Simulation summary

Within PBEsol ΔSCF on r2SCAN+rVV10 geometries, a C atom (in C9H27N3Sn; bonded to 3 H and N; one of 6 alike) of reacted Sn(iPr)(NMe2)3 (turned into C9H27N3Sn (with H2 from the slab, on O)) on SiO2(101) (α-cristobalite, single SiOH: 4.9 nm⁻²) (θ = 0.61 nm⁻²) (remark: its lab check passed, but had no case like this; other products may be lower) is found to have an EB(C 1s) (adsorbate-free surface E_vac = 0, calibrated to one experimental line) of 291.73 eV.
Within HSE06 ΔSCF on r2SCAN+rVV10 geometries, a C atom (bonded to H, N and 2 C; one of 4 alike) of gaseous (N,N'-diisopropylacetamidinato)copper dimer ([Cu(iPr-amd)]2) (isolated-molecule calculation) (remark: its lab check passed, but lacked some of these elements) is found to have a C 1s ionization potential (IP, relative to vacuum, aligned to one experimental line) of 290.86 eV and a C 1s binding energy shift relative to C bonded to 4 H in gas-phase CH4 of 0.02 eV.
Within r2SCAN ΔSCF on r2SCAN+rVV10 geometries, a C atom (bonded to H, O and 2 C) of intact adsorbed iPrOH on bare (001) surface of C54-TiSi2 (θ = 0.64 nm⁻²) (remark: its lab check passed, but had no case like this; the thin slab distorts; the surface is metastable, as it has a lower form) is found to have a C 1s binding energy (referenced to the Fermi level, calibrated to one measured line) of 287.58 eV.
A C atom (bonded to O and 2 C, and to O of the surface) of intact adsorbed hexafluoroacetylacetone (enol) on bare α-Al2O3 (0001) substrate (θ = 0.73 nm⁻²) was studied in PBEsol ΔSCF on r2SCAN+rVV10 geometries (remark: its lab check passed, but had no case like this; at best metastable, as a reacted form is lower; a bond of the surface opens), where its EB(C 1s) (adsorbate-free surface E_vac = 0, calibrated to one experimental line) equals 294.22 eV.
A C atom (bonded to 2 H, C and S) of intact adsorbed EtSH on bare, unpassivated (100) TiN (θ = 0.86 nm⁻²) was studied in PBEsol ΔSCF on r2SCAN+rVV10 geometries (remark: its lab check passed, but had no case like this; the hole is probably overscreened in this small cell), where its C 1s binding energy (referenced to the Fermi level, calibrated to one measured line) equals 286.44 eV.
Within PBEsol ΔSCF on r2SCAN+rVV10 geometries, a C atom (bonded to 3 H and C; one of 2 alike) of intact adsorbed AlMe2(OiPr) on β-Si3N4(0001) with 6.0 NH2 and 6.0 NH per nm² (coverage 0.67 per nm²) (remark: its lab check passed, but had no case like this) is found to have an EB(C 1s) (adsorbate-free surface E_vac = 0, calibrated to one experimental line) of 288.47 eV.
A C atom (in CH3; bonded to 3 H, and to Si of the surface) of reacted AlMe3 (split into C2H6Al (on Ge) and CH3 (on Si)) on H-terminated Si0.5Ge0.5(100)-(2×1) (one H per dimer atom) (θ = 0.82 nm⁻²) was studied in PBEsol ΔSCF on r2SCAN+rVV10 geometries (remark: its lab check passed, but had no case like this; one random arrangement of the alloy; other products may be lower), where its EB(C 1s) (adsorbate-free surface E_vac = 0, calibrated to one experimental line) equals 288.82 eV.
A C atom (bonded to H, O and 2 C) of intact adsorbed iPrOH on bare NiAl(110) (coverage 1.08 per nm²) was studied in PBEsol ΔSCF on r2SCAN+rVV10 geometries (remark: its lab check passed, but had no case like this; the hole is probably overscreened in this small cell), where its C 1s binding energy (referenced to the Fermi level, calibrated to one measured line) equals 286.87 eV.
A C atom (in C9H24N3Zr; bonded to 2 H, N and C; one of 3 alike) of the adsorbed product of the step O-H* + Zr(NEtMe)4 → O-Zr(NEtMe)3* + HNEtMe on hydroxylated monoclinic ZrO2(-111), with 4.5 bridging OH per nm² (coverage 0.75 per nm²) was studied in PBEsol ΔSCF on r2SCAN+rVV10 geometries (remark: its lab check passed, but had no case like this; the product may have lower forms), where its EB(C 1s) (adsorbate-free surface E_vac = 0, calibrated to one experimental line) equals 290.16 eV.
A C atom (bonded to H and 2 C) of gaseous 2,4-dimethyl-1,3-pentadiene (Hdmpd) (isolated molecule) was studied in PBEsol ΔSCF on r2SCAN+rVV10 geometries, where its C 1s ionization potential (IP, relative to vacuum, aligned to one experimental line) equals 289.87 eV and its C 1s binding energy shift relative to C bonded to 4 H in gas-phase CH4 equals -0.97 eV.
Within PBEsol ΔSCF on r2SCAN+rVV10 geometries, a C atom (in CH3; bonded to 3 H, and to 3 W of the surface) of reacted AlMe2(OiPr) (split into C4H10AlO (on W) and CH3 (on W)) on bare W(110) (coverage 0.88 per nm²) (remark: its lab check passed, but had no case like this; other products may be lower) is found to have a C 1s binding energy (referenced to the Fermi level, calibrated to one measured line) of 284.51 eV.
Within r2SCAN ΔSCF on r2SCAN+rVV10 geometries, a C atom (in C10H24N3W; bonded to N and 3 C; one of 2 alike) of reacted W(NtBu)2(NMe2)2 (split into C10H24N3W (on Ru) and C2H6N (on Ru)) on bare Ru(0001) (coverage 0.63 per nm²) (remark: its lab check passed, but had no case like this; other products may be lower) is found to have a C 1s binding energy (referenced to the Fermi level, calibrated to one measured line) of 285.91 eV.
Within r2SCAN ΔSCF on r2SCAN+rVV10 geometries, a C atom (in C9H15Pt; bonded to 2 H and C, and to Ir of the surface) of the adsorbed product of the step Pt(MeCp)Me3 → C9H15Pt* + H* (Pt(MeCp)Me3 dissociates at a C-H bond of the ring's methyl) on bare Ir(111) (coverage 0.98 per nm²) (remark: its lab check passed, but had no case like this; the product may have lower forms) is found to have a C 1s binding energy (referenced to the Fermi level, calibrated to one measured line) of 283.78 eV.
Within HSE06 ΔSCF on r2SCAN+rVV10 geometries, a C atom (in C7H6O; bonded to 3 C) of reacted benzaldehyde (inserted into a surface Si-Si bond) on Si(100)-(2×1) with one OH and one H coadsorbed on each dimer in a non-alternating arrangement along the row (θ = 0.85 nm⁻²) (remark: its lab check passed, but had no case like this; other products may be lower) is found to have an EB(C 1s) (adsorbate-free surface E_vac = 0, calibrated to one experimental line) of 289.16 eV.
Within HSE06 ΔSCF on r2SCAN+rVV10 geometries, a C atom (bonded to N and 3 C; one of 2 alike) of gaseous bis(tert-butylamino)silane (SiH2(NHtBu)2) (isolated-molecule calculation) is found to have a C 1s ionization potential (IP, relative to vacuum, aligned to one experimental line) of 291.45 eV and a C 1s binding energy shift relative to C bonded to 4 H in gas-phase CH4 of 0.60 eV.
Within r2SCAN ΔSCF on r2SCAN+rVV10 geometries, a C atom (in C8H11O2Si; bonded to H and 2 C; one of 5 alike) of the adsorbed product of the step O-H* + SiPh(OMe)3 → O-SiPh(OMe)2* + MeOH on hydroxylated monoclinic HfO2(-111), with 2.3 terminal OH and 2.3 bridging OH per nm² (coverage 0.76 per nm²) (remark: its lab check passed, but had no case like this; the product may have lower forms) is found to have an EB(C 1s) (adsorbate-free surface E_vac = 0, calibrated to one experimental line) of 289.54 eV.
Within RPBE ΔSCF on r2SCAN+rVV10 geometries, a C atom (bonded to H, 2 C and Ru; C-C 1.42 to 1.43 Å, C-Ru 2.13 Å; one of 2 alike) of gaseous (benzene)(1,3-cyclohexadiene)ruthenium (Ru(C6H6)(chd)) (isolated-molecule calculation) (remark: its lab check passed, but lacked some of these elements) is found to have a C 1s ionization potential (IP, relative to vacuum, aligned to one experimental line) of 289.66 eV and a C 1s binding energy shift relative to C bonded to 4 H in gas-phase CH4 of -1.18 eV.
Within r2SCAN ΔSCF on r2SCAN+rVV10 geometries, a C atom (bonded to O and S) of intact adsorbed COS on Rh(111) (clean surface) (θ = 1.01 nm⁻²) (remark: its lab check passed, but had no case like this; at best metastable, as a reacted form is lower) is found to have a C 1s binding energy (referenced to the Fermi level, calibrated to one measured line) of 286.70 eV.
Within r2SCAN ΔSCF on r2SCAN+rVV10 geometries, a C atom (bonded to 3 H and N; one of 6 alike) of intact adsorbed HfCp(NMe2)3 on clean surface of InGaZnO4 in the amorphous phase (θ = 0.86 nm⁻²) (remark: its lab check passed, but had no case like this; one small patch, and a learned potential made the glass) is found to have an EB(C 1s) (adsorbate-free surface E_vac = 0, calibrated to one experimental line) of 291.02 eV.
Within RPBE ΔSCF on r2SCAN+rVV10 geometries, a C atom (bonded to 3 H and C; one of 4 alike) of gaseous isopropoxodimethylaluminium dimer ([AlMe2(OiPr)]2) (isolated-molecule calculation) (remark: its lab check passed, but lacked some of these elements) is found to have a C 1s ionization potential (IP, relative to vacuum, aligned to one experimental line) of 290.62 eV and a C 1s binding energy shift relative to C bonded to 4 H in gas-phase CH4 of -0.22 eV.
A C atom (in C2H5S; bonded to 3 H and C) of the adsorbed product of the step EtSH → SEt* + H* (EtSH dissociates at a bond to H) on Cu(111) (clean surface) (θ = 1.14 nm⁻²) was studied in PBEsol ΔSCF on r2SCAN+rVV10 geometries (remark: its lab check passed, but had no case like this; the product may have lower forms), where its C 1s binding energy (referenced to the Fermi level, calibrated to one measured line) equals 284.53 eV.
Within RPBE ΔSCF on r2SCAN+rVV10 geometries, a C atom (in CH3; bonded to 3 H, and to 3 Mo of the surface; one of 2 alike) of reacted GaMe3 (split into CH3Ga (on Mo) and 2 × CH3 (on Mo)) on Mo(110) (clean surface) (θ = 0.89 nm⁻²) (remark: its lab check passed, but had no case like this; other products may be lower) is found to have a C 1s binding energy (referenced to the Fermi level, calibrated to one measured line) of 284.18 eV.
A C atom (bonded to 2 H and 2 C) of gaseous 1-methylcyclopentadiene (MeCpH) (isolated-molecule calculation) was studied in PBEsol ΔSCF on r2SCAN+rVV10 geometries, where its C 1s ionization potential (IP, relative to vacuum, aligned to one experimental line) equals 290.79 eV and its C 1s binding energy shift relative to C bonded to 4 H in gas-phase CH4 equals -0.05 eV.
Within HSE06 ΔSCF on r2SCAN+rVV10 geometries, a C atom (bonded to 3 C; one of 2 alike) of gaseous 2,3-dimethyl-1,3-butadiene (dmbd) (isolated-molecule calculation) is found to have a C 1s ionization potential (IP, relative to vacuum, aligned to one experimental line) of 290.72 eV and a C 1s binding energy shift relative to C bonded to 4 H in gas-phase CH4 of -0.12 eV.
A C atom (in CH3; bonded to 3 H, and to 2 Ru of the surface) of reacted SiMe3(NHSiMe3) (split into C5H16NSi2 (on Ru) and CH3 (on Ru)) on bare, unpassivated (110) RuAl (θ = 1.00 nm⁻²) was studied in r2SCAN ΔSCF on r2SCAN+rVV10 geometries (remark: its lab check passed, but had no case like this; other products may be lower), where its C 1s binding energy (referenced to the Fermi level, calibrated to one measured line) equals 283.86 eV.
A C atom (bonded to 3 H and C; one of 3 alike) of gaseous triethylgallium (GaEt3) (isolated-molecule calculation) was studied in PBEsol ΔSCF on r2SCAN+rVV10 geometries (remark: its lab check passed, but lacked some of these elements), where its C 1s ionization potential (IP, relative to vacuum, aligned to one experimental line) equals 290.34 eV and its C 1s binding energy shift relative to C bonded to 4 H in gas-phase CH4 equals -0.50 eV.
Within PBEsol ΔSCF on r2SCAN+rVV10 geometries, a C atom (in C9H24HfN3; bonded to 3 H and N; one of 3 alike) of the adsorbed product of the step Hf(NEtMe)4 → Hf(NEtMe)3* + NEtMe* on unfunctionalized (10-10) face of ZnO in the wurtzite structure (θ = 0.75 nm⁻²) (remark: its lab check passed, but had no case like this; the product may have lower forms) is found to have an EB(C 1s) (adsorbate-free surface E_vac = 0, calibrated to one experimental line) of 290.68 eV.
Within PBEsol ΔSCF on r2SCAN+rVV10 geometries, a C atom (bonded to H and 2 C; C-C 1.39 Å; the lower in binding energy of 2 such) of gaseous aniline (isolated molecule) is found to have a C 1s ionization potential (IP, relative to vacuum, aligned to one experimental line) of 289.77 eV and a C 1s binding energy shift relative to C bonded to 4 H in gas-phase CH4 of -1.07 eV.
Within RPBE ΔSCF on r2SCAN+rVV10 geometries, a C atom (bonded to O, and to Ni of the surface) of intact adsorbed CO on clean NiSi(010) surface (indexed in Pnma with b as the shortest axis) (θ = 0.89 nm⁻²) (remark: its lab check passed, but had no case like this; the thin slab distorts; the surface is metastable, as it has a lower form) is found to have a C 1s binding energy (referenced to the Fermi level, calibrated to one measured line) of 286.02 eV.
A C atom (bonded to H, N and C) of intact adsorbed pyrrole on bare CoSi2(111), ending in a Si-Co-Si trilayer (coverage 0.91 per nm²) was studied in PBEsol ΔSCF on r2SCAN+rVV10 geometries (remark: its lab check passed, but had no case like this), where its C 1s binding energy (referenced to the Fermi level, calibrated to one measured line) equals 285.13 eV.